Simulation summary

formula; symmetry; case; method; computed minimum direct band gap [eV]; measured
C; Fd-3m; +1% biaxial strain in the (111) plane; PBEsol; 5.389; unstrained C (diamond, Fd-3m): smallest direct gap 7.4 eV (300 K)
orthorhombic ClF3; #36; -; GW (G₀W₀@PBE); 6.325; -
Cd3Zn3S5Se; P3m1; -; HSE06@PBE; 2.226; -
monoclinic indium gold sulfide InAuS3; #15; +2.4% biaxial strain in the (100) plane; HSE06@PBE; 1.373; -